DFT results

We ran HSE on orthorhombic InAuCa(1 0 0) [Pnma] (t<sub>film</sub> = 7.3 Å) and found that its calculated band gap is 0.0 eV.
We ran r²SCAN on the (11-20) surface of ZnHfN2 [R-3m] (9.9 Å film) and found that its calculated band gap is 1.9 eV.